First-principles data

| formula | symmetry | system | theory | remark | result |
|---|---|---|---|---|---|
| orthorhombic PdY | #63 | (011) top surface, current along [100], single crystal with fully diffuse surfaces | r2SCAN + a Boltzmann size-effect model | not checked against measurements; its bulk resistivity comes from a calculation that missed its lab check | thin-film resistivity at 295 K and 5 nm thickness 22.9 μΩ-cm; thin-film resistivity at 295 K and 10 nm thickness 19.0 μΩ-cm; thin-film resistivity at 295 K and 20 nm thickness 17.0 μΩ-cm |
| antipolar orthorhombic (Pbca) Hf0.5Zr0.5O2 doped with 12.5 cat.% Bi, charge-compensated by oxygen vacancies on 3.12% of the O sites | - | stress-free, one quasi-random Hf14Zr14Bi4O62 cell | HSE06 on r2SCAN+rVV10 geometries | not checked against measurements | total energy relative to the ferroelectric orthorhombic phase (Pca21) 8.9 meV per formula unit |
| pristine TiN(100) | - | reaction HBpin → B(pin)* + H* (HBpin = pinacolborane), 1.16 nm² cell | r2SCAN+rVV10 | - | Bader charge of the reacting Ti atom at the transition state 1.81 e; Bader charge of the reacting B atom at the transition state 2.31 e; Bader charge of the reacting H atom at the transition state -0.54 e |
| the reaction SiH2N(C(CH3)(NCH(CH3)2))(CH(CH3)2)* → SiHN(C(CH3)(NCH(CH3)2))(CH(CH3)2)* + H* on Ni/Si-terminated NiSi(111) | - | - | rev-vdW-DF2 | not checked against measurements; the surface itself rearranges | surface reaction energy ΔE, each adsorbate in its own cell -0.57 eV |
| amorphous Al2O3 on amorphous Si3N4 | - | Si atom (bonded to 2 O at 1.65 to 1.68 Å and 2 N at 1.71 to 1.76 Å; at the interface) in a stack | HSE06 | one small model of the interface | IAO-derived net atomic charge q(Si) in the ground state 1.65 e |
| tetragonal SiZr2 | #140 | Si_Zr | PBEsol + dilute-defect thermodynamics | not checked against measurements | effective defect formation energy in the stoichiometric compound at low temperature 2.44 eV |
| B at the coincidence interface of Cu(111) with Ru(0001) | - | substituting on the most open Cu site, one solute atom per 0.72 nm², matched at 13:12 surface cells, rotated by 16.1°, Ru strained by -2.7% and -2.7% | r2SCAN | not checked against measurements; an idealized interface, with no sites tried inside the Ru | solute trapping energy relative to an interstitial site in bulk Cu, negative if trapped -1.28 eV |
| amorphous Ga2O3 | - | Ga atom (with a share of the trapped electrons; neighbours O at 1.86, 1.93 and 2.11 Å; H at 2.04 Å; nearest metal Ga at 2.44 Å; 1.5 Å from the defect) at an O vacancy holding one H (charge -1; as H on metal; the missing O was bonded to 3 Ga; nearest metals Ga at 1.5 Å, Ga at 1.7 Å, Ga at 2.2 Å, Ga at 2.9 Å and Ga at 3.4 Å) | HSE06 on r2SCAN geometries | such values missed their lab check; a learned potential made the glass; metals trap two of the electrons, and in HSE06 such forms are almost never as stable as charge +1; includes a lasting rearrangement of the glass | gallium-71 quadrupolar coupling C_Q -40.7 MHz; asymmetry parameter of the nuclear quadrupole interaction 0.58 |
| gas-phase dissociative ionization e⁻ + Pt(MeCp)Me → Pt(MeCp)⁺ + CH3 + 2 e⁻ | - | - | r2SCAN-D4//ωB97X-D3(BJ) | not checked against measurements; a ground state's spin is unsure | thermochemical threshold at 0 K 9.62 eV |
| gas-phase dissociative electron attachment e⁻ + AlH2(NEtMe) → AlH2⁻ + NEtMe | - | - | ωB97M-V//ωB97X-D3(BJ) | not checked against measurements | thermochemical threshold at 0 K 2.96 eV |
| a regular As-As bond near the interface of Al2O3 on As-terminated In0.5Ga0.5As(001) | - | 1.2 Å into the In0.5Ga0.5As from interface 1, the upper As-terminated (001) face of In0.5Ga0.5As against Al2O3 | HISS | one site in one model; the same calculation in HSE06 missed its lab check | (+1/0) charge transition level above the VBM of In0.5Ga0.5As 0.07 eV |
| Al(CH3)2Cl adsorbed on Al/Co-terminated CoAl(110) precovered with 1.9 (EtCp) per nm² | - | 1.6 nm² cell | optB88-vdW//rev-vdW-DF2 | the same calculation in rev-vdW-DF2 missed its lab check on clean surfaces; the program warned about an electronic state; it may split as it lands | adsorption energy E_ads (negative = bound) -1.63 eV |
| α-quartz SiO2 | P3221 | Al on Si's site, net spin 2 μB at charge +1 and 1 μB at charge 0 | r2SCAN | one charge would lose its carrier to a band; depends on the cell's size; such values missed their lab check | effective harmonic phonon energy of the q = +1 potential energy curve in the +1/0 configuration coordinate diagram 21 meV; E_rel (q = 0, from the q = +1 geometry) 0.41 eV; Huang–Rhys factor in charge state 0, starting from the geometry of charge state +1 5.6; effective harmonic phonon energy of the q = 0 potential energy curve in the +1/0 configuration coordinate diagram 28 meV; PL band width W(0 K) for electron capture by the +1 state 0.49 eV |
| a-InGaZnO (In:Ga:Zn = 5:1:3) | - | O atom (bonded to 1 In, 1 Ga and 1 Zn; to 1 In, 1 Ga and 2 Zn without the defect; 3.19 Å from the defect) at an O vacancy holding one H (charge +1; as H on metal; the missing O was bonded to 2 In and 2 Zn; nearest metals Zn at 1.7 Å, In at 2.5 Å, In at 2.7 Å, Zn at 2.8 Å and Ga at 3.1 Å) | LAK on r2SCAN geometries | such values missed their lab check; a learned potential made the glass; includes a lasting rearrangement of the glass | ¹⁷O quadrupole coupling C_Q (eQV_zz/h) 5.78 MHz |
| amorphous In-Ga oxide (In:Ga = 1:5) | - | O atom (bonded to 2 In and 1 Ga; 3.16 Å from the defect) at an O vacancy (charge +2; the missing O was bonded to 2 In and 2 Ga; nearest metals Ga at 2.0 Å, In at 2.4 Å, In at 3.0 Å, Ga at 3.1 Å and In at 3.3 Å) | LAK on r2SCAN geometries | such values missed their lab check; a learned potential made the glass; includes a lasting rearrangement of the glass | ¹⁷O quadrupole coupling C_Q (eQV_zz/h) 4.37 MHz |
| transition state of the gas-phase silylation Rh(acac)(cod) + SiH4 → Rh(SiH3)(cod) + Hacac | - | singlet path, step 2 of 2; Hacac: acetylacetone (enol), acac: acetylacetonate, cod: 1,5-cyclooctadiene | ωB97X-D3(BJ) | - | H–O distance (bond formed in the reaction) 1.70 Å; MBO of the H–O bond that forms in the reaction 0.10 |